Simulation summary

| Crystal | Symmetry | Case | Theory | Remark | Result |
|---|---|---|---|---|---|
| WSc6O12 | R-3, No. 148 | at 1.5 GPa | DFT (PBEsol) | doubtful | electron band mass 3.98 m_0 |
| Mo2TaB2 | P4/mbm, No. 127 | - | HISS | - | density of electronic states g(E) within roughly 0.2 eV on either side of the Fermi level 0.344 states/eV per atom |
| CdGeCl4 | C2/m, No. 12 | - | r²SCAN+rVV10 | without LO-TO splitting | highest Γ-point phonon frequency 226 cm⁻¹ |
| SnTi3 | Pm-3m, No. 221 | -2.4% biaxial strain in the (110) plane | HSE06 hybrid DFT | - | density of electronic states g(E) within roughly 0.2 eV on either side of the Fermi level 0.806 states/eV per atom; ΔE vs. the undeformed cell 17.44 meV atom⁻¹; avg. in-plane stress (+ = tension) -6.684 GPa |
| Mn4CrNb5 | P4/mmm, No. 123 | - | r2SCAN meta-GGA | doubtful: it includes the strain energy of another functional's geometry | E_f 0.0 eV per atom |
| Co21Mn2B6 | Fm-3m, No. 225 | +1.5% biaxial strain in the (001) plane | PET-OMat-S (machine-learned potential) | - | ΔE vs. the undeformed cell 4.859 meV atom⁻¹; avg. in-plane stress (+ = tension) 5.123 GPa |
| Cs2HAuBr6 | I4/mmm, No. 139 | - | r2SCAN meta-GGA | - | electron band mass 1.00 m_0 |
| Cu3Au-type Pt3Ti | - | - | r2SCAN meta-GGA | - | E_f -0.9 eV per atom |